Simulation summary

Q: What does MACE-MPA-0 (machine-learned potential) give for TaNbO₅ in P1 (P1 configuration, 33% heteroatomic pairs)?
A: The heat of formation is -2.89 eV per atom.

Q: What does LDA give for Ga₃PSb₂ in I4/mmm (in the In₃PSb₂ lattice)?
A: The DOS within ~0.2 eV of E_F is 0.611 states/eV per atom.

Q: What does PET-OMAD-S (machine-learned potential) give for MgAl in Fd-3m?
A: The volume per atom is 18.9 Å^3/atom.

Task: estimate the HSE06@PBE result for WMo₃Se₈ in Pmm2 (in the WMo₃S₈ lattice).
Answer: theoretical minimum direct band gap 1.220 eV